Calculated properties

Ru(0001), with a quarter layer of O in hcp hollows (2×2), surface Ru atom (bonded to O and 9 Ru, and to C of the adsorbate; 1.1 Å below the adsorbate-free surface's top heavy atom; one of 2 alike) beside intact adsorbed CH3, coverage 0.99 per nm² / RPBE ΔSCF on r²SCAN+rVV10 geometries / core-level Ru 3d5/2 binding energy (from the Fermi level, calibrated to one measured line): 280.13 eV / core-level Ru 3d5/2 binding-energy shift (relative to the substrate's own line): 0.13 eV